compound  symmetry  case  method  remark  result
hydrogen-terminated silicon (110) with one Si-H bond per top-layer atom  -  etch step H2O2(g) → H2O (near the surface, with no covalent bond to it) + O (on the site's own Si and its neighbour Si), with the surface's Si-Si (the named bond) parted (the first reaction of H2O2 near the Si-Si chain bond of (*Si)(*SiH)2SiF), A_cell = 1.25 nm²  transition-state theory on RPBE//r2SCAN+rVV10  r2SCAN+rVV10 missed its lab check on barriers; another bond may react more easily  common logarithm of the rate in s⁻¹ per empty site for crossing the barrier from the gas at 1 Torr and 25 °C -10.3; common logarithm of the rate in s⁻¹ per empty site for crossing the barrier from the gas at 1 Torr and 250 °C -4.9; common logarithm of the rate in s⁻¹ per empty site for crossing the barrier from the gas at 1 Torr and 600 °C -1.8
pristine Al(111) slab  -  band of the bend of CH bonded to two C and Ru (mixed with the bend of CH bonded to two C; the 3rd highest in wavenumber of 6 such; 3 modes per cell) at the reacting site after the step RuCp2 → Ru(C5H5)* + C5H5*, 1.1 nm² per periodic cell  rev-vdW-DF2  not checked against measurements; the product may have lower forms  infrared intensity I_⊥ (per cell, field perpendicular to the surface plane) 0.1 km/mol
(101) surface of α-cristobalite SiO₂ with 4.9 Q³ silanols/nm²  -  band of the antisymmetric deformation of CH3 bonded to O (6 modes per cell) at the reacting site before the step O-Hf(OMe)3* + H2S → O-Hf(OMe)2(SH)* + MeOH (earlier: Hf(OMe)4 monomer binds at O-H and loses OMe as MeOH), 1.6 nm² per periodic cell  PBEsol  not checked against measurements; rough, from few k-points  sum of the two in-plane components of the infrared intensity per cell 20 km/mol
Ga7AlAs8  F-43m  Zr on Ga's site, an ordered alloy, on the 24g site with 4 As neighbours at a mean 2.46 Å  r2SCAN with HSE06 band edges  this method missed its lab check  highest stable defect charge state 1 e; q_min (lowest stable charge state) 0.00 e
surface reaction MoBr₄* + SiCl₃* → MoBr₃* + SiBrCl₃* on the Si-terminated (101̄1) surface of hexagonal MoSi₂  -  -  r2SCAN+rVV10//rev-vdW-DF2  the same calculation in rev-vdW-DF2 missed its lab check; the surface itself rearranges  activation barrier from reactants adsorbed at infinite separation 1.99 eV
an extra Re atom in amorphous Ni60Nb40  -  relaxed from the largest voids, mean over sites  PBEsol on r2SCAN geometries  not checked against measurements; a learned potential made the glass  solution energy referenced to bulk Re 0.58 eV; solution energy at the transition state of the lowest-barrier hop (bulk Re reference) 2.24 eV
a-Al₂O₃ (7.2 OH/nm²)  -  N atom (in a molecule with no bond to the surface; bonded to 3 Si) of intact adsorbed trisilylamine, adsorbed at an areal density of 0.90/nm²  r2SCAN ΔSCF on r2SCAN+rVV10 geometries  not checked against measurements; one small patch, and a learned potential made the glass; the surface is metastable, as it has a lower form  N 1s binding energy shift relative to N bonded to 3 Si in gas-phase SiH₃(NSi₂H₆) -1.26 eV; ΔBE_initial(N 1s) vs. N bonded to 3 Si in SiH₃(NSi₂H₆)(g) -0.40 eV; final-state relaxation contribution to the N 1s chemical shift from nitrogen bonded to 3 silicon atoms in the free SiH₃(NSi₂H₆) molecule -0.86 eV
fluorine-terminated germanium (110) with one Ge-F bond per top-layer atom  -  etch step (*Ge)(*GeF)2GeF + HCl(g) → (*Ge)(*GeF)GeClF + *GeHF (HCl breaking the Ge-Ge chain bond), A_cell = 1.36 nm²  transition-state theory on rev-vdW-DF2//r2SCAN+rVV10  r2SCAN+rVV10 missed its lab check on barriers  common logarithm of the rate in s⁻¹ per empty site for crossing the barrier from the gas at 1 Torr and 25 °C -18.6; common logarithm of the rate in s⁻¹ per empty site for crossing the barrier from the gas at 1 Torr and 250 °C -9.5; common logarithm of the rate in s⁻¹ per empty site for crossing the barrier from the gas at 1 Torr and 600 °C -4.5; base-10 logarithm of the first-order rate constant in s⁻¹ for reaction of the adsorbed reactant at 25 °C -13.2; base-10 logarithm of the first-order rate constant in s⁻¹ for reaction of the adsorbed reactant at 250 °C -2.4; base-10 logarithm of the first-order rate constant in s⁻¹ for reaction of the adsorbed reactant at 600 °C 3.4
hexagonal 2H-MoSe₂ (P63/mmc) with Mo sites 4.17% occupied by W (6.7×10²⁰ dopants/cm³)  -  bulk layered material, ordered neutral dopants, lattice constants fixed at pristine r2SCAN+rVV10 values, SOC neglected  LAK on r2SCAN+rVV10 geometries  not checked against measurements  v_doped/v_undoped (conduction band velocity, supercell folding corrected, at the filling level for one electron per dopant) 1.01; Bloch spectral weight of the unfolded CB where E_F would lie if each dopant donated one electron 99 %; W character of the conduction band at the Fermi level corresponding to one electron per dopant 2.0 %; projection of the pristine host conduction band onto the atom the dopant replaces, at the Fermi energy assuming one electron per dopant 3.1 %
TiO2  I41/amd  anatase structure, in tension along [110], other stresses relaxed  r2SCAN  past the first instability in r2SCAN  transverse strain ε_[001] under an applied tensile strain of 22.5% -6.6 %; transverse strain ε_[001] under an applied tensile strain of 25% -7.1 %; transverse strain ε_[001] under an applied tensile strain of 27.5% -7.5 %; transverse strain ε_[001] under an applied tensile strain of 30% -8.0 %; transverse strain ε_[001] under an applied tensile strain of 32.5% -8.5 %; transverse strain ε_[001] under an applied tensile strain of 35% -8.8 %
N on O's site with added H near the interface of amorphous SiO2 on amorphous InGaZnO4 (model 2)  -  6.4 Å into the amorphous InGaZnO4 from interface 1  HSE06  one site in one model; its depth differs with its charge  net spin magnetic moment in charge state +5 1 μB; max. Hirshfeld spin per atom (N, q = +5) 0.60 μB
pristine (111) facet of Ir  -  ordered monolayer of the phosphonic acid C6H7O3P (R-PO(OH)2 → RPO3* + H2, R = phenyl), surface density 3.93 molecules per nm², 2 in each cell  rev-vdW-DF2  not checked against measurements  work function of the bare surface 5.80 eV
elementary step Ni(acac)2* + O* → Ni(acac)* + CH₃C(O)₂CHC(CH₃)O* (acac = acetylacetonate) on Ni(111)  -  acac: acetylacetonate  optB88-vdW//rev-vdW-DF2  this method puts whole depositions too far uphill  reaction energy at infinite separation of the adsorbed species 1.30 eV
gaseous Cr(CO)5(SMe2)  -  name: pentacarbonyl(dimethyl sulfide)chromium  r2SCAN-D4//ωB97X-D3(BJ)  not checked against measurements  adiabatic electron affinity EA_ad (anion fragments into a weakly bound complex) 1.19 eV; E(neutral) − E(anion) at the optimised anion geometry (weakly bound fragments) 2.73 eV
tetragonal HfSiO₄  I4₁/amd, no. 141  Si antisite on the Hf site neighboring a substitutional Y impurity at the Hf site, charge 0, spin 1/2, about Cs symmetry, nucleus: Si with 4 O at 1.59 to 1.65 Å, 3.1 Å from the atom with the most spin  PBEsol on HSE06 geometries  a lower, rearranged state exists  N↑ − N↓ in the atom's Voronoi cell -0.002 electrons
amorphous In-Ga-Zn oxide (In:Ga:Zn = 1:4:1)  -  O atom (bonded to 1 In and 2 Ga; 3.05 Å from the defect) at interstitial H (charge -1; as a hydroxyl; nearest metals Zn at 2.4 Å, Ga at 2.5 Å, Zn at 2.6 Å, Ga at 2.6 Å and In at 3.1 Å)  LAK on r2SCAN geometries  such values missed their lab check; a learned potential made the glass; metals trap two of the electrons, and in HSE06 such forms are almost never as stable as charge +1; includes a lasting rearrangement of the glass  oxygen-17 quadrupolar coupling C_Q 4.89 MHz